First-principles data

Within rev-vdW-DF2, Mg_Co in CoSi2(110) (top surface layer, Co/Si-terminated) (Mg displaced from the lattice site after relaxation) is found to have a Δz of Mg from the topmost clean-surface atoms (positive outward) of 0.96 Å, a Mg displacement from the ideal lattice site of 0.96 Å, a shortest Mg–Si distance of 2.72 Å, an atoms-in-molecules (AIM) charge of magnesium of 1.34 e and a maximum displacement of the host atoms of 0.30 Å.